Computed values

| Compound | Symmetry | System | Functional | Result | measured |
|---|---|---|---|---|---|
| FeAsTe | P21/c | (010) surface, no spin | r2SCAN+rVV10 | E_surf 1.32 J m-2 | - |
| anti-CdI2-type dititanium oxide | - | - | RPA on RPBE's orbitals, for r2SCAN's lowest face | surface energy γ (RPA) 1.89 J m-2 | - |
| Ag4Cu8RhP3S16 | Cm | - | HSE | theoretical band gap E_g 1.10 eV | - |
| Au3BiN20O56 | P-1, no. 2 | (100) facet | r2SCAN+rVV10 | E_surf 0.30 J m-2 | - |
| ordered KTe0.5S1.5 | P-3, no. 147 | (2-1-12) facet | r2SCAN+rVV10 | E_surf 0.33 J m-2 | - |
| Magnéli phase trivanadium pentoxide | P2/c, no. 13 | (100) facet | r²SCAN | E_surf 1.22 J m-2 | - |
| CaCu2O4 | I41/a, no. 88 | element: Cu | PBEsol+U+V | mean U_LR 12.15 eV; metal–ligand Hubbard ⟨V⟩ (LR) 1.43 eV; PBEsol+U+V d-orbital weight at the VBM 3 % | - |
| tricobalt tetraselenide | C2/m, no. 12 | - | r²SCAN | E_form -0.30 eV atom⁻¹ | Co0.75Se (alloy, γ): formation enthalpy = -71.4 kJ/mol (873 K result recalculated to 298 K with estimated heat capacity, isopiestic vapour pressure) |
| N24NbTa7Zn16 | Pm, no. 6 | - | r2SCANh | theoretical band gap E_g 3.36 eV | - |
| GaPt2 | Pmma, no. 51 | - | r²SCAN | formation energy E_f of the most favorable swap defect between two different elements 0.81 eV | - |
| SrRh4As3 | P4/mmm | (001) surface | RPA, on RPBE's structures | adsorption energy of CO in the random phase approximation -0.20 eV | - |
| monticellite (calcium magnesium orthosilicate) | - | - | r²SCAN | depth of the hole polaron level 2.23 eV; self-trapped hole (STH) binding energy 0.86 eV | - |